DFT results

According to r²SCAN+rVV10, calcium-doped ZnO, rocksalt phase, doping level 4.17% of cation sites (fully relaxed, single Zn₄₆Ca₂O₄₈ SQS) has a mean Bader charge of Zn of 1.33 e, a mean Bader charge of Ca of 1.52 e and a mean Bader charge of O of -1.34 e. According to r²SCAN+rVV10, one CO2 molecule in bridged organosilica glass (SiCOH) with 25% CH₂ and 75% O bridges (simulated as Si₃₂C₁₆O₄₈H₃₂) (most stable site in a single supercell, center 3.02 Å from the nearest unperturbed host atom, shortest guest–host distance d(O–H) = 2.64 Å) (remark: not checked against measurements; the glass is a bond-switching model) has a solution energy (from the free gas, negative if bound) of -0.41 eV and a zero-point correction to the solution energy of 0.02 eV. According to r²SCAN+rVV10, yttrium-doped TiO₂ anatase with interstitial hydrogen (2 Y in place of Ti and 2 H_int in 8 formula units) (most stable arrangement identified, P1 cell fully relaxed at 0 GPa, ideal anatase axis convention with a ≤ b) (remark: this method missed its lab check; the anatase cell is partly reconstructed) has a soft-mode frequency along a of 77 cm-1, a soft-mode frequency along b of 42 cm-1, a soft-mode frequency along c of 238 cm-1, a soft-mode share of the ionic permittivity along a of 0.19, a soft-mode share of the ionic permittivity along b of 0.17 and a soft-mode share of the ionic permittivity along c of 0.16. According to RPBE//r²SCAN+rVV10, the reaction Pb (adatom) + Si (top layer) → Pb (top layer) + Si (adatom) (an adatom's exchange into the top layer) on clean silicon (001) 2×1 surface under an equibiaxial in-plane strain of −1.5% (surface supercell of 2.29 nm²) (remark: not checked against measurements; a higher saddle may lie on the way; a structure isn't fully relaxed) has an activation barrier of 1.33 eV and a reverse barrier of 0.90 eV. According to rev-vdW-DF2//r²SCAN+rVV10, initially bare Ni(100), after adsorbing 8.3 H per nm² (0.96 nm² cell) (remark: its electronic state is in doubt; r2SCAN+rVV10 missed its lab check on level shifts) has a work function of 5.27 eV and a change in work function from the unmodified surface of 0.08 eV. At the LDA level, wurtzite ZnO with 25% Be on the cation sublattice ((0001) growth plane, +1% biaxial strain, disorder represented by a single quasi-random Zn₃₆Be₁₂O₄₈ supercell) (remark: not checked against measurements) shows an electromechanical coupling kt² of 7.4 %. At the r²SCAN+rVV10 level, titanium-doped HfO₂, monoclinic P21/c polymorph, 12.5% cation-site doping (epitaxially strained to the (111) plane of the polar phase at 0% biaxial strain, in its own lowest-energy orientation, single Hf₂₈Ti₄O₆₄ SQS) (remark: not checked against measurements; the monoclinic phase is strongly distorted) shows a shortest edge of the pseudocubic cell of 5.013 Å, a middle edge of the pseudocubic cell of 5.124 Å and a longest edge of the pseudocubic cell of 5.367 Å. According to PBEsol ΔSCF on r²SCAN+rVV10 geometries, a surface Hf atom (bonded to 6 O and H; 1.6 Å below the adsorbate-free surface's top heavy atom; one of 2 alike) beside intact adsorbed SiH3(NiPr2) on hydroxylated monoclinic HfO2(-111), with 2.3 terminal OH and 2.3 bridging OH per nm² (coverage 0.76 per nm²) (remark: its lab check passed, but had no case like this; its calibration, in a metal, may not carry over; less sure for a transition metal in a compound) has a core-level Hf 4f7/2 binding energy (from the vacuum level of the adsorbate-free surface, calibrated to one measured line) of 21.01 eV. According to RPBE//rev-vdW-DF2, Si₂* → 2 Si* on Mo(110) (remark: not checked against measurements) has a reaction energy (each species adsorbed separately) of 0.09 eV. According to ωB97M-V//ωB97X-D3(BJ), the reactant complex of the gas-phase reaction HfCpCl3 + SiH3OH → Hf(OSiH3)Cl3 + CpH (singlet; second reactant: a molecular model of a lone silanol, in its smallest model; surface modeled: silica) (remark: not checked against measurements) has an enthalpy at 298 K relative to the separated reactants of -48.3 kJ/mol. At the HSE06 on r²SCAN geometries (VASP) level, nitrogen replacing phosphorus at the intrinsic stacking fault on the (111) plane in cubic GaP (gallium phosphide) (F4̄3m, #216) (in the q = 0 charge state) (remark: not checked against measurements) shows a segregation energy (on the site nearest the fault plane, negative if bound) of 0.022 eV and a segregation energy (on the lowest site near the fault, negative if bound) of 0.006 eV. At the PBEsol ΔSCF on r²SCAN geometries level, Al on Si's site next to a vacancy of N in beta-Si3N4 (P63/m) (charge +2, on the N site with 3 Si at 1.73 Å, atom: Al with 3 N at 1.76 Å, part of the defect) (remark: such values missed their lab check, which had only other elements) shows a core-level Al 2p binding-energy shift (relative to Al on Si's site at charge -1) of 2.30 eV. According to r²SCAN + transition-state theory with a kT/h prefactor, an O vacancy near an interface of the HfO₂/SiO₂/Si(001) stack (0.7 Å into the amorphous SiO2 from interface 1, the upper (001) face of Si against SiO2, total charge 0, reaction: Si-Si + HF → Si-F + H-Si) (remark: one path at one site in one model; an end point may not be fully relaxed; the reactants have a lower arrangement; not checked against measurements) has a log10 of the zero-point-corrected forward rate per second (at 125 °C) of 1.3 and a log10 of the zero-point-corrected forward rate per second (at 400 °C) of 6.3. At the r²SCAN ΔSCF on r²SCAN+rVV10 geometries level, a Mo atom (in CH3Cl3MoO; bonded to O and 3 Cl, and to 2 O of the surface) of the adsorbed product of the step O-MoCl4* + MeOH → O-MoCl3(OMe)* + HCl (earlier: MoCl5 binds at O-H and loses Cl as HCl) on low-cristobalite SiO₂ (101) facet terminated by single silanols at 4.9/nm² (at a coverage of 0.61/nm²) (remark: not checked against measurements; the product may have lower forms; about the mean of a spin-split line; functionals disagree widely; less sure for a transition metal in a compound) shows a core-level Mo 3d5/2 binding-energy shift (relative to Mo bonded to 6 C in gaseous hexacarbonylmolybdenum) of 3.33 eV, an initial-state part of the Mo 3d5/2 shift (relative to Mo bonded to 6 C in gaseous hexacarbonylmolybdenum) of 3.87 eV and a final-state (screening) part of the Mo 3d5/2 shift (relative to Mo bonded to 6 C in gaseous hexacarbonylmolybdenum) of -0.54 eV. At the r²SCAN level, an O vacancy near the interface between monoclinic HfO₂(001) and amorphous SiO₂, HfO₂ on top (0.6 Å into the amorphous SiO2 from interface 1, total charge 0, reaction: the O vacancy + H2 → 2 H on its cations) (remark: one path at one site in one model; not checked against measurements) shows a reaction energy (final less initial state) of -1.49 eV. According to r²SCAN, Zr substituting for Al at the Σ9 (221)[1-10] symmetric tilt grain boundary in CsCl-type NiAl (one Zr atom per 0.25 nm² of boundary, pulled along its normal at 0 K with the lateral lattice held, 56-site bicrystal 4.0 Å across at its narrowest with boundaries 14 Å apart, strain counted from the clean bicrystal's length, tension positive) (remark: a lower structure of the boundary may exist) has a normal stress (at 0% strain) of -4.2 GPa, a normal stress (at 3% strain) of 3.5 GPa, a normal stress (at 6% strain) of 9.7 GPa, a normal stress (at 9% strain) of 14.3 GPa, a normal stress (at 12% strain) of 17.6 GPa and a normal stress (at 15% strain) of 19.5 GPa.